{"compound": "(11-20)-oriented Mg4IrRhGe2 surface", "space_group": "No. 187", "system": "thickness t = 8.5 Å", "method": "r2SCAN", "surface energy γ [J m⁻²]": 1.26}
{"compound": "Pd3AuIn", "space_group": "No. 63", "method": "PET-OMat-S (machine-learned potential)", "remark": "without LO-TO splitting", "ω_max(Γ) [cm^-1]": 181}
{"compound": "Sc2InN3", "space_group": "No. 123", "system": "neutral Sc vacancy defect (Vac_Sc) (site 2 of 3), 48 atoms per supercell, pure elements as reference", "method": "r2SCAN", "formation enthalpy [eV]": 9.92}
{"compound": "ScNiZn3", "space_group": "No. 221", "system": "neutral interstitial Zn (Zn_i), simulation box of 30 atoms", "method": "PBEsol", "density of states within about 0.4 eV of the Fermi energy [states/eV per atom]": 0.452}
{"compound": "Pt2B", "space_group": "No. 194", "method": "r2SCAN", "lattice parameter a [Å]": 2.931, "lattice parameter c [Å]": 10.32}
{"compound": "Cd3Zn4Te7", "space_group": "P1", "system": "neutral Te vacancy (site 2 of 7), 42-atom cell, from the pure elements", "method": "PET-MAD-S 1.6 (machine-learned potential)", "formation enthalpy [eV]": 2.97}
{"compound": "TiBr2Cl", "space_group": "No. 40", "method": "LDA", "net spin moment [μB per atom]": 0.00}
{"compound": "Ti4SiC2S", "space_group": "No. 187", "system": "neutral Si vacancy defect (Vac_Si), simulation box of 32 atoms", "method": "r2SCAN", "density of states within about 0.4 eV of the Fermi energy [states/eV per atom]": 0.413}